First-principles data

formula; system; functional; center-to-ligand d_min(Mo–Cl) [angstrom]; longest Mo–Cl distance from the central atom to a ligand [angstrom]; Mo–O distance [angstrom]; minimum bond angle θ(Cl–Mo–Cl) [degrees]; maximum Cl–Mo–Cl valence angle [degrees]; smallest angle subtended at molybdenum by its chlorine and oxygen neighbours [degrees]
gaseous MoCl5(thf)⁻; triplet, anion of: pentachloro(tetrahydrofuran)molybdenum; ωB97X-D3(BJ); 2.267; 2.393; 2.194; 89; 175; 82